Computed values

Crystal, Space group, Case, Method, Remark, Result
Ca2Ag, -, "(10-10) film, about 7 Å thick, with Mg for the outermost Ca", optB86b-vdW, -, average DOS within approximately ±0.2 eV of the Fermi level 0.737 states/eV per atom
In2GaAl4P7, Imm2, "Tl substituting for In, 1 in 4", vdW-DF3-opt1, -, calculated maximum bandgap in the neighbourhood of the Fermi energy 1.246 eV; calculated ε(lowest unoccupied) − ε(highest occupied) 1.246 eV
Ti₈Ru₃Pd, P4/mmm, "neutral Ti-site vacancy (site 3 of 4), supercell of 48 atoms", r2SCAN+SOC, -, average DOS within approximately ±0.4 eV of the Fermi level 0.871 states/eV per atom
FeW₃, Fm3̄m, -, PBEsol, -, lattice parameter a 6.157 Å; mass per unit volume 17.29 g/cm^3; mean NN distance 2.666 Å; shortest interatomic distance 2.666 Å
8H polytype of CdI₂, P3m1, "Te atom occupying an I lattice site (site 2 of 8), 1 out of 24", r2SCAN+D3(BJ), -, net magnetic moment of the simulation cell (spin only) 1 μB; highest spin moment of any atom 0.488 μB
In₈N₅P₃, Pm, -, HSE06, -, average DOS within approximately ±0.4 eV of the Fermi level 0.049 states/eV per atom
ZrSn₂SSe₅, Cm, "neutral Sn-site vacancy (next to 6 Se), supercell of 27 atoms", r2SCAN+D3(BJ), "doubtful: the cell, or its vacuum, may be too small for this result", average outward movement of the atoms coordinating the defect site -0.255 Å; maximum displacement of a host atom from its unrelaxed position 0.778 Å
SrAuP, P-6m2, "(11-20) surface, 10.6 Å film", r²SCAN, -, specific surface energy 0.86 J/m2
Mn₃Co₂, -, "thin film exposing the (001) face, t_film ≈ 9 Å, surface ∥ parent {11-21}_hex, Fe replacing the outermost Co", BEEF-vdW, doubtful, workfunction 4.48 eV
KN₃, R3̄m, "(112̄0)-oriented surface, 8.3 Å thin film", r²SCAN, -, specific surface energy 0.18 J/m2
half-Heusler TiNiSb, -, -, BLYP, doubtful: it includes the strain energy of another functional's geometry, E_form -0.41 eV per atom
Ti₄VFe₅, P4/mmm, "(101)-oriented surface, 11.4 Å thin film", r²SCAN, doubtful, calculated band-gap energy 0.00 eV
TiNb4TaC6, P1, "P substituting for C (next to 3 Nb, 1 Ta and 2 Ti), 1 in 18", r²SCAN, -, lattice parameter a 3.172 Å; cell parameter along the b axis 6.353 Å; cell length c 7.114 Å; mean dopant-site bond length (CN = 6) 2.408 Å; change in average atomic volume 2.466 %
Rb₂K₄Tl₂SeCl₇, P1, middle pair, PBEsol, -, pair interaction energy (negative = attractive) -1.276 eV
Sr₂CaCu₃O₆, C2/m, -, HSE12s+SOC, -, calculated band-gap energy 0.00 eV
SrScCuTe₃, P2₁/m, "neutral antisite Te on the Cu sublattice, supercell size: 24 atoms, reference: pure elements", r²SCAN, -, E_form 1.34 eV
tausonite (SrTiO₃), -, "Gd atom occupying a Ti lattice site, 1 out of 8", PBEsol, -, calculated ε(lowest unoccupied) − ε(highest occupied) 0.000 eV
Ba₂CaTaO₆, C2/m, "(010)-oriented surface, 5.9 Å thin film", PBEsol, -, specific surface energy 0.96 J/m2
Ag₅Se₂S, Imm2, -, PBEsol, -, softest optical mode frequency at q = 0 (negative if unstable) 27.14 cm^-1
PbCdBr₂I₂, C2/m, "freestanding sheet, 2-layer stack", rVV10, -, calculated minimum direct energy gap 2.405 eV
Pt₃TeS₂Se₃, -, freestanding sheet, HSE06, -, calculated maximum bandgap in the neighbourhood of the Fermi energy 1.926 eV; calculated ε(lowest unoccupied) − ε(highest occupied) 1.926 eV
TiPt₇, C2/m, "Nb atom occupying a Ti lattice site, 1 out of 4", PBEsol, -, average DOS within approximately ±0.4 eV of the Fermi level 0.834 states/eV per atom
Cd₅S₂SeTe₂, Cm, "neutral S-site vacancy (site 1 of 2), supercell of 30 atoms", DD-RSH-CAM, -, calculated maximum bandgap in the neighbourhood of the Fermi energy 1.703 eV; calculated ε(lowest unoccupied) − ε(highest occupied) 1.703 eV
Sc₅PBiAs₃, Imm2, -, PET-OMat-S (machine-learned potential), -, E_form -1.21 eV per atom